{"formula": "Hf3TeSe5", "sg": "P31m", "xc": "GAM", "mh* (harmonic average over directions) [mₑ]": 0.255}
{"formula": "AlInBeSe2S2", "sg": "C2", "xc": "r2SCAN+rVV10", "mh* (harmonic average over directions) [mₑ]": 0.576, "mixing enthalpy with respect to I-4 BeInAlSe4 and I-4 BeInAlS4 [meV per atom]": 4.667}
{"formula": "MgBeZn2Te4", "sg": "P3m1", "xc": "PBEsol", "mh* (harmonic average over directions) [mₑ]": 0.320, "Hill-averaged shear modulus GH [GPa]": 20.64, "Young's modulus (Voigt–Reuss–Hill average) [GPa]": 54.07, "c11 [GPa]": 76.24, "c12 [GPa]": 33.53}
{"formula": "CdNaKO2", "sg": "C2/m", "xc": "PBEsol", "remark": "doubtful", "mh* (harmonic average over directions) [mₑ]": 0.971}
{"formula": "SnZnGa2N4", "sg": "Pm", "xc": "r2SCAN", "mh* (harmonic average over directions) [mₑ]": 0.339}
{"formula": "AgYNa2I2Br4", "sg": "P1", "xc": "HSE06", "mh* (harmonic average over directions) [mₑ]": 1.137, "Hill-averaged shear modulus GH [GPa]": 5.98, "Young's modulus (Voigt–Reuss–Hill average) [GPa]": 15.81, "Γ-point frequency of the computational cell's topmost phonon branch [cm-1]": 198.8, "ν_VRH": 0.322, "isotropic aggregate VP [km s⁻¹]": 2.405}
{"formula": "BiNaKRb", "sg": "F-43m", "xc": "r2SCAN", "mh* (harmonic average over directions) [mₑ]": 0.233}
{"formula": "RbYSeTe", "sg": "R3m", "xc": "PBEsol", "mh* (harmonic average over directions) [mₑ]": 0.359, "Hill-averaged shear modulus GH [GPa]": 20.74, "Young's modulus (Voigt–Reuss–Hill average) [GPa]": 51.76, "c11 [GPa]": 64.27, "c12 [GPa]": 17.88}
{"formula": "IrKSe2", "sg": "R3m", "xc": "mBEEF", "mh* (harmonic average over directions) [mₑ]": 0.954}
{"formula": "CoCdS2", "sg": "P-4m2", "xc": "LAK", "remark": "not the ground state", "mh* (harmonic average over directions) [mₑ]": 0.993, "largest local magnetic moment (spin contribution) [μB]": 2.574}
{"formula": "BiAgF4", "sg": "P4/mmm", "xc": "rMS-RPBEl", "remark": "doubtful", "mh* (harmonic average over directions) [mₑ]": 6.699}
{"formula": "LuHOSe", "sg": "P21/m", "xc": "PBEsol", "remark": "doubtful", "mh* (harmonic average over directions) [mₑ]": 0.715}
{"formula": "GaAlNi4Zr4Sb2", "sg": "I-4", "xc": "PBEsol", "remark": "doubtful", "mh* (harmonic average over directions) [mₑ]": 0.687}
{"formula": "Cd2BeSe3", "sg": "P3m1", "xc": "LDA", "mh* (harmonic average over directions) [mₑ]": 0.231}
{"formula": "BaAu2TiTe4", "sg": "I222", "xc": "mTASK", "mh* (harmonic average over directions) [mₑ]": 0.514}
{"formula": "Ag2ZnSiO4", "sg": "I-4", "xc": "PBEsol", "remark": "doubtful: the gap is so narrow that the bands may be inverted", "mh* (harmonic average over directions) [mₑ]": 2.078}